Computed values

According to r2SCAN+rVV10, Pca2₁ HfO2 with 6.25% Ce on the cation sites (ε = 0% (biaxial), (111) film, Hf30Ce2O64 SQS supercell, uniform P reversal, spacer and polar layers trading places) (remark: not checked against measurements; another path to the same state is lower) has a ferroelectric switching barrier of 86.0 meV per formula unit.
At the harmonic transition-state theory on optB88-vdW//rev-vdW-DF2 level, the reaction C2H6* → C2H5* + H* on Al-terminated RuAl(100) (remark: the same calculation in rev-vdW-DF2 missed its lab check on barriers) shows a decadic logarithm of the forward rate coefficient in s⁻¹ at 200 °C of -3.3, a decadic logarithm of the forward rate coefficient in s⁻¹ at 300 °C of -0.8, a decadic logarithm of the forward rate coefficient in s⁻¹ at 400 °C of 0.9, a log10 of the reverse reaction rate per site in s⁻¹ at unit coverages and 300 °C of -0.5 and a log10 of the probability of reaction per surface impingement from the gas at 300 °C of -12.5.
At the HSE06 + Boltzmann transport with a constant mean free path level, Rh3Se8 [R-3, no. 148] (structure optimized with r2SCAN) (remark: the same calculation in r2SCAN missed its lab check; so anisotropic that a polycrystal's value can lie far from the mean) shows a nH(295 K) from the magnitude of the mean Hall coefficient of 0.391 ×10²² cm⁻³ and a Hall mobility per nanometre of carrier mean free path (T = 295 K) of 4.09 cm² V⁻¹ s⁻¹.
At the DFT (r2SCAN) level, the Cl–Cl solute pair (both atoms on Cu lattice sites) in Cu [Fm-3m, no. 225] (supercell of 108 sites, pair distance 2.91 Å, ideal sites 2.53 Å apart, 2 shared host neighbours) (remark: this method missed its lab check on indium's pairs in Cu and Ag; the interaction reaches far, so further shells and periodic images may matter) shows a binding energy Eb (positive values indicate an attractive interaction) of 0.647 eV.
According to DD-PBE0, one excess H2O in molecular or dissociated (2 OH) form in a-InGaZnO (In/Ga/Zn = 2/1/3) (at a site beside a void where it rests at charge 0 as two hydroxyls, with O bonded to Zn at 1.97 Å, Zn at 2.08 Å, In at 2.26 Å, and O bonded to Ga at 1.84 Å, Zn at 2.04 Å) (remark: a learned potential made the glass; not checked against measurements, and a related check on crystals missed; one site in one model) has an energy of two hydroxyls relative to the intact molecule of -0.26 eV.
According to ωB97M-V//ωB97X-D3(BJ), the gas-phase ion-pair formation e⁻ + Ge(tBu)Cl3 → GeCl3⁻ + tBu⁺ + e⁻ (remark: not checked against measurements) has a thermochemical threshold at 0 K of 5.86 eV.
At the ωB97X-D3(BJ) level, gaseous SnMe2Br2⁺ (doublet, cation of: dibromodimethyltin) shows a net Hirshfeld charge on the Sn atom of 0.65 e, a Hirshfeld charge per methyl ligand of 0.07 e, a net charge on each Br atom from Hirshfeld population analysis of 0.11 e, a Hirshfeld Nα − Nβ for the Sn atom of 0.01, a Hirshfeld spin density on each methyl ligand of 0 and a Hirshfeld atomic spin population of each Br of 0.50.
According to r2SCAN+rVV10, Y+Ta co-substituted HfO2 with the tetragonal P42/nmc structure (cation-site fractions: 6.25% Y, 6.25% Ta) (film constrained in plane to the (001) net of the polar phase, biaxially strained by -2%, own lowest-energy orientation, alloy modeled by one Hf28Y2Ta2O64 SQS) (remark: not checked against measurements; the tetragonal cell is distorted, and is tetragonal only on average) has a ⟨ε∞⟩ of 4.70.
According to DFT (r2SCAN), amorphous Zr61Ni39 (without spin, neighbours within 0.45 Å of the summed covalent radii) (remark: a learned potential made the glass) has a mean Ni-Ni coordination number of 1.74, a partial coordination number of Zr around Ni of 7.74, a partial coordination number of Ni around Zr of 4.95 and a mean Zr-Zr coordination number of 9.42.
At the DFT (r2SCAN) level, V_O–2H complex near the interface of a-HfO2 on a-InGa3Zn2O8 (distance from interface 1 into the amorphous HfO2: 1.0 Å) (remark: one site in one model; not checked against measurements) shows a total energy gain from adding 2 free H atoms, charge state 0 throughout of 6.45 eV.
At the r2SCAN ΔSCF on r2SCAN+rVV10 geometries level, a C atom (in C3H9Si; bonded to 3 H and Si; C-Si 1.91 Å) of the adsorbed product of the step SiMe3(NMe2) → SiMe3* + NMe2* on clean GaN(10-10) (surface concentration Γ = 1.01 nm⁻²) (remark: not checked against measurements; the product may have lower forms) shows a C 1s binding energy shift vs. C bound to 3 H and Si in gas-phase DMATMS of -0.35 eV, an initial-state component of the C 1s chemical shift with respect to C with one Si and 3 H neighbours in N,N-dimethyltrimethylsilylamine vapour of 1.29 eV and a final-state component of the C 1s CLS vs C bonded to 3 H and Si in Me3SiNMe2(g) of -1.64 eV.
According to BEEF-vdW on rev-vdW-DF2 geometries, an ordered monolayer of the carboxylic acid C3H6O2 (R-COOH → RCOO* + H*, R = ethyl, H* on a surface anion) on clean Cu2O(111) surface (coverage 4.84 molecules nm⁻², 3 per surface cell) (remark: this kind of calculation missed its lab check; such changes were mostly too negative; a non-stoichiometric surface may be more stable; not every molecule is bonded to the surface; protons moved, so the layer isn't quite the equation's product; includes a rearrangement of the surface) has a surface-dipole contribution to the work function change on coating (vacuum-level step, no band bending) of -1.03 eV.